First-principles data

| crystal | system | theory | remark | energy referenced to fluorine adsorbed on the surface [eV] |
|---|---|---|---|---|
| subsurface F interstitial at the Si-terminated Mo<sub>3</sub>Si(110) surface | 7 F adatoms per cell (10.3 nm⁻²), the most weakly bound one moved to its preferred site between 2.15 and 4.3 Å deep while the rest remain adsorbed | r2SCAN+rVV10 on rescaled rev-vdW-DF2 geometries | the same calculation in rev-vdW-DF2 missed its lab check on pure metals; reference state: metastable, as a structure with another adatom moved lies lower | 4.77 |
| subsurface F interstitial at the Si-terminated NiSi<sub>2</sub>(111) surface | F coverage 9.8 atoms/nm² (5 per cell), most weakly bound atom at its most stable subsurface site within 2.58 Å of the surface, the rest staying adsorbed | BEEF-vdW on rescaled rev-vdW-DF2 geometries | the same calculation in rev-vdW-DF2 missed its lab check on pure metals; reference state: metastable, as a structure with another adatom moved lies lower | 2.23 |